DFT results

According to Stillinger-Weber (force field), Cd2Hg2SSe2Te (C2) has a compression modulus of 52 GPa.